crystal & space group & method & r2SCAN electron mean free path at room temperature [nm] \\
\hline
Y₂Au₂In & P4/mbm & phonons alone in r²SCAN, at 300 K & 4.3 \\
Mg₂Ni₉Ga₈ & I4/m & phonons alone in r²SCAN, at 300 K & 7.0 \\
PdZnAs & F-43m & phonons alone in r²SCAN, at 300 K & 2.6 \\
CsCo₂As₂ & I4/mmm & phonons alone in r²SCAN, at 300 K & 12.1 \\
CuBe₄ & I4/m & phonons alone in r²SCAN, at 300 K & 14.9 \\
Ti₃BeB₅ & Cmcm & phonons alone in r²SCAN, at 300 K & 17.1 \\
Hf₂ZrC₃ & P-3m1 & phonons alone in r²SCAN, at 300 K & 22.5 \\
MgAlB4 & P6/mmm & phonons alone in r²SCAN, at 300 K & 45.4 \\
HfTi₂B₆ & P6/mmm & phonons alone in r²SCAN, at 300 K & 37.9 \\
ordered Hf₀.₅Zr₀.₅C & R-3m & phonons alone in r²SCAN, at 300 K & 22.0 \\
Pt₂WO₄ & C2/c & phonons alone in r²SCAN, at 300 K & 29.4 \\
YNi4As2 & P42/mnm & phonons alone in r²SCAN, at 300 K & 4.7 \\
Li₂PtAs & F-43m & phonons alone in r²SCAN, at 300 K & 2.4 \\
Dy₂Cu₂Ge₃ & Cmcm & phonons alone in r²SCAN, at 300 K & 9.7 \\
Ag₃SF₂ & Immm & phonons alone in r²SCAN, at 300 K & 3.2 \\
PbW₄O₁₂ & Im-3m & phonons alone in r²SCAN, at 300 K & 14.1 \\